{"formula": "cubic PtMgLiSb", "sg": "F-43m, no. 216", "xc": "HSE06", "theoretical band gap [eV]": 0.0}
{"formula": "YbP5O14", "sg": "C2/c", "xc": "r²SCAN", "mean Bader charge (Yb) [e]": 2.38, "mean Bader charge (P) [e]": 3.88, "mean Bader charge (O) [e]": -1.56}